Calculated properties

| crystal | space group | theory | remark | formation enthalpy [eV per atom] |
|---|---|---|---|---|
| monoclinic Al7Co2Nb2Ta | No. 8 | WC | doubtful: it includes the strain energy of another functional's geometry | -0.23 |
| cubic Au2MnMg | No. 225 | HSE06 | doubtful: it includes the strain energy of another functional's geometry | -0.46 |